- trigonal Hf2 N3 Y1 [P-3m1], (11-20) slab, slab thickness = 6.5 Å: DFT-HSE06 density of states within about 0.2 eV of the Fermi level 0.310 states/eV per atom
- Rh2Pt [I4/mmm]: DFT-r2SCAN volume 14.2 Å³/atom
- monoclinic Mo1 S2 Se2 V1 [Pm], neutral selenium vacancy (Vac_{Se}) (site 1 of 4), supercell size: 24 atoms: HSE06+D3(BJ) density of states within about 0.4 eV of the Fermi level 0.060 states/eV per atom, spin polarisation near the Fermi level -29.59 %, net spin moment of the cell 2 μB, largest spin moment on one atom 0.917 μB
- IrCo2Cu2Al5 [C2/m]: DFT-r2SCAN lattice constant a 11.96 Å, lattice constant b 3.977 Å, lattice constant c 6.652 Å, density 7.083 g/cm³, mean distance to the nearest neighbour 2.435 Å, β of the conventional cell 122.0 °
- tetragonal Ru1 V7 [I4/mmm], (100) slab, slab thickness = 6.3 Å: DFT-HSE06 density of states within about 0.2 eV of the Fermi level 0.880 states/eV per atom
- rhombohedral Ca1 F6 Mn1 [R-3], tin substitutional on calcium (Sn_{Ca}), 1 out of 4: DFT-PBEsol net spin moment of the cell 14 μB, largest spin moment on one atom 3.009 μB
- hexagonal Au5 Ba1 [P6/mmm]: r2SCAN+rVV10 (remark: doubtful: it includes the strain energy of another functional's geometry) energy of formation -0.34 eV/atom
- monoclinic Au1 Pd1 Sb2 Sn6 [C2], (100) slab, slab thickness = 11.6 Å: MGGAC density of states within about 0.2 eV of the Fermi level 0.365 states/eV per atom
- Pt3 S2 Se2 Te2, nanosheet: SCAN ionization energy 5.27 eV
- La2Ag4InGa3 [P-4m2], neutral La vacancy, 30-atom cell: HISS density of states within about 0.4 eV of the Fermi level 0.436 states/eV per atom
- monoclinic Cd3 Se2 Te2 Zn1 [C2]: vdW-DF-cx transverse speed of sound in a polycrystal 1.553 km/s, elastic Debye temperature 167.4 K
- beta-SrHN, (001) slab, slab thickness = 11.1 Å: SG4 calculated smallest direct gap 1.223 eV
- orthorhombic As5 Ga2 In4 P1 [Pmm2], neutral arsenic vacancy (V_{As}) (site 4 of 5), supercell size: 24 atoms: DFT-HSE06 calculated widest gap near the Fermi level 0.397 eV, calculated gap between filled and empty levels 0.000 eV
- wurtz-kesterite Ag2FeSiS4, bismuth substitutional on silicon (Bi_{Si}), 1 out of 4: r2SCAN+rVV10 net spin moment of the cell 17 μB, largest spin moment on one atom 3.500 μB
- Y3Si [Pnma], (010) surface, 9.0 Å film: HSE12s work function 3.07 eV
- Gd2CCl [R-3m], (11-20) surface, 3.6 Å film: SevenNet-l3i5 (machine-learned potential) surface energy 0.55 J/m2